Simulation summary

| Crystal | Space group | System | Theory | Result |
|---|---|---|---|---|
| tetragonal Sc$_5$Sb$_4$Te | I4/m | - | GGA-PBEsol | formation energy per atom -1.04 eV/atom |
| PbGeN6Br2 | #6 | - | GGA-PBEsol | average electronic part of the relative permittivity 5.696; long-wavelength refractive index n$_∞$ averaged over polarisation directions 2.387 |
| trigonal LaZrPd$_2$Sb$_2$ | P$\bar{3}$m1 | - | r²SCAN+SOC | N(E) within ~0.2 eV of E$_F$ 0.513 states/eV per atom |
| ScPt$_2$In | - | film, in (110) orientation,, about 7 Å thick, with cadmium in place of the outermost indium | GGA-PBEsol | N(E) within ~0.2 eV of E$_F$ 0.373 states/eV per atom |